When a Br-for-Te substitution in Cs2Te2 (space group Pbam, No. 55) is calculated with r2SCAN+rVV10 with HSE06 band edges, the ZPL (e⁻ capture at q = 0) is 1.02 eV, the E_rel (e⁻ capture at q = 0) is 0.69 eV, the ⟨ħω⟩ (e⁻ capture, initial q = 0) is 8 meV, the lower bound on the HR factor for electron capture at charge 0 is 84.8 and the classical ΔEb for nonradiative electron capture at charge 0 is 0.04 eV.